Computed values

We ran r²SCAN on TiRhCu2 (I4/mmm) and found that its ΔHf is -0.42 eV/atom.
When RhPt2Si (C2/m) is calculated with MACE-MPA-0 (machine-learned potential), the min. optical phonon freq. at Γ (imag. as negative) is 49.46 cm-1.
We ran r²SCAN+D3(BJ) on C3S2 (Cmce) (at 1 GPa) (remark: without LO-TO splitting) and found that its highest optical phonon frequency at Γ is 2198 cm-1.
We ran OFR2 on TiGeSi (C2/m) and found that its electronic DOS in a window of about ±0.2 eV centered on the Fermi energy is 0.512 states/eV per atom.
We ran LDA+SOC on Sr2PdSe (R-3m) (on the lattice of Ba2PdSe) and found that its calculated direct gap Eg,dir is 0.731 eV.
We ran PBEsol+DMFT on CaMnSn (P4/nmm) (on the lattice of CaRhSn) and found that its largest lasting magnetic moment of any d shell in the paramagnetic regime is 3.566 μB and its largest equal-time local magnetic moment of any d shell is 3.691 μB.
When K5CuSb2 (R-3m) is calculated with r²SCAN (remark: without LO-TO splitting), the highest optical phonon frequency at Γ is 243 cm-1.
When AgCuPS4 (I-4) (-3% biaxial strain in the (001) plane) is calculated with LDA, the electronic DOS in a window of about ±0.2 eV centered on the Fermi energy is 0.864 states/eV per atom, the strain-induced change in total energy is 2.044 meV per atom and the average of the two in-plane principal stresses (tension taken as positive) is -0.207 GPa.
We ran r²SCAN on NaAg2ScCl6 (R-3) and found that its maximum phonon frequency at Γ (simulation cell) is 284.5 cm-1 and its mixing enthalpy with respect to R-3 Na3ScCl6 and R-3 Ag3ScCl6 is -3.187 meV per atom.
When ordered Sn0.5Ge0.25Si0.25 (Fmm2) is calculated with GGA-PBEsol (remark: without LO-TO splitting), the highest optical phonon frequency at Γ is 351 cm-1.
We ran GGA-PBEsol on LaInTe (P4/nmm) and found that its mean atomic volume is 29.5 Å³ per atom.
We ran PET-OMAD-S (machine-learned potential) on GaIn2Sb3 (P3m1) and found that its ΔHf is -0.07 eV/atom.
When half-Heusler ScPdBi is calculated with GGA-PBEsol, the ΔHf is -0.86 eV/atom.
We ran B1WC on ScSb3SeTe5 (Pm) and found that its calculated direct gap Eg,dir is 1.078 eV.
When Ru3CuAl2 (P4/mmm) is calculated with MACE-MPA-0 (machine-learned potential) (remark: without LO-TO splitting), the highest optical phonon frequency at Γ is 297 cm-1.
We ran SevenNet-0 (machine-learned potential) on Mg2HgZn5Se8 (P3m1) (+3% uniaxial strain along [11-20]) (remark: without LO-TO splitting) and found that its highest optical phonon frequency at Γ is 276 cm-1.